Calculations on SiGeO4 (I-4) (1 + 1 superlattice) with MS0 yield an electron effective mass of 0.54 m_e. With DFT-PBEsol, we obtain for ordered Mg0.5Zn0.5S0.5Se0.25Te0.25 (Pm, monoclinic) ((2,2) superlattice) an electron effective mass of 0.18 m_e. With DFT-PBEsol, we obtain for CsRbCu2SSe (Amm2) (1 + 1 superlattice) an electron effective mass of 0.36 m_e. Calculations on ordered HfAuIn0.5Ga0.5 (R3m, rhombohedral) ((1,1) superlattice) with HLE16 yield an electron effective mass of 0.27 m_e.